crystal, space group, case, method, remark, spin-up minus spin-down electron count in the atom's Voronoi cell [electrons]
Si (silicon), -, "Sc_i, charge 0, spin 3/2, about Td symmetry, nucleus: Si with 4 Si at 2.34 to 2.35 Å, 4.54 Å from the atom with the most spin, mean of 12 alike", PBEsol on HSE06 geometries, the ground state is unsure; sensitive to the k-mesh, 0.018
o-hafnium oxide, "Pca2_1, no. 29", "V_O-V_O associate, charge +1, spin 1/2, on the O site with 3 Hf at a mean 2.10 Å and the O site with 4 Hf at a mean 2.18 Å, about C1 symmetry, nucleus: Hf with 5 O at 2.01 to 2.20 Å, 3.92 Å from the atom with the most spin", PBEsol on HSE06 geometries, the electron may be partly the host's own, 0.165
zinc blende SiGe, -, "P_Ge-V_Si associate, an ordered alloy, charge 0, spin 1/2, about Cs symmetry, nucleus: Ge with 4 Si at 2.40 to 2.41 Å, 3.99 Å from the atom with the most spin, mean of 2 alike", PBEsol on HSE06 geometries, -, 0.033
α-quartz SiO2, P3221, "vacancy of O, charge -1, spin 1/2, about C1 symmetry, nucleus: Si with 3 O at 1.67 to 1.70 Å and 1 Si at 2.43 Å, with the most spin", r2SCAN on HSE06 geometries, "a lower, rearranged state exists", 0.376